First-principles data

- AuY4AsSe2 (P-1, #2): PET-OMAD-S (machine-learned potential) vt (polycrystal) 2.317 km/s, elastic Debye temperature θD 268.2 K
- BAl6P2As5 (Imm2, #44): DFT-r2SCAN hole eff. mass (directional harmonic avg.) 0.317 m0
- TiTeSe2 (Pm): HSE12s (remark: doubtful: the average over energy may be far from the value at the Fermi level itself, and can even change the other way) density of electronic states g(E) within roughly 0.2 eV on either side of the Fermi level 0.102 states/eV per atom
- Cs2GeClBr3 (Immm, #71): rSCAN mean atomic volume 37.5 Å³/atom
- SrPbPBr (R3m, #160), at the lattice parameters of BaSrPBr: DFT-r2SCAN GH 11.07 GPa, modulus of elasticity (Hill average) 26.61 GPa, elastic tensor component C11 41.50 GPa, elastic tensor component C12 10.59 GPa, elastic tensor component C13 7.14 GPa
- AlFeRuTa (F-43m, #216): DFT-PBEsol lowest zone-center optical phonon frequency (negative if imaginary) 190.3 cm-1
- GaCrMn2O6 (R3, #146): DFT-PBEsol maximum local spin moment 3.853 μB
- BiFeO4 (I41/a, #88), pressurized to 6 GPa: TASK maximum local spin moment 3.154 μB
- CrGa2TeO8 (Cmmm, #65): LAK maximum local spin moment 2.171 μB
- MnN2O2 (P-3m1): TASK (remark: doubtful) hole eff. mass (directional harmonic avg.) 3.595 m0
- NiPd4Mn4 (I4/mmm, #139): DFT-r2SCAN density of electronic states g(E) within roughly 0.2 eV on either side of the Fermi level 0.550 states/eV per atom, spin polarization near the Fermi level -49.80 %, maximum local spin moment 3.889 μB
- Sn3TaS8 (P-3m1, #164), -1.5% biaxial strain parallel to (0001), zero out-of-plane strain: HSE06+D3(BJ) density of electronic states g(E) within roughly 0.4 eV on either side of the Fermi level 0.119 states/eV per atom